First-principles data

Task: estimate the HSE06 result for hexagonal scandium selenite in P63/m, hexagonal.
Answer: calculated band gap 5.7 eV

Task: estimate the HSE06 result for rhombohedral ordered Mg0.75Zn0.25O in R-3m, rhombohedral.
Answer: calculated least direct gap 5.26 eV